Calculated properties

formula	space group	case	theory	calculated band gap [eV]	lab value
Sc3RuCoAl3Ga	Pm	67% unlike-species pairs, Pm ordering	SCAN+rVV10	0.00	-
BaAlBr6	Fm-3m	at 6 GPa	HSE06	0.00	-
HgGaCl4	P-1	under 1 GPa	TASK	3.73	-
H3PO4	Cm	-	r2SCANh	7.54	-
Sr3Y2Cu2O5Se2	I4/mmm	-	HSE06	2.35	-
KSn2As2	R-3m	-	LDA	0.00	-
PtSe2	P21/c	-	vdW-DF2	1.08	PtSe2 (1T, P-3m1): band gap 0.62 eV (film, bilayer, scanning tunneling spectroscopy)
CdI2-type SiS2	P-3m1	+4.5% shear strain between [0001] and [11-20]	vdW-DF2	1.35	-